Calculated properties

Fe2Si (space group P-3m1, no. 164), -1.6% [0001] uniaxial strain
functional: HSE12
density of states within about 0.2 eV of the Fermi level: 0.311 states/eV per atom
spin polarisation near the Fermi level: -30.95 %
largest spin moment on one atom: 3.053 μB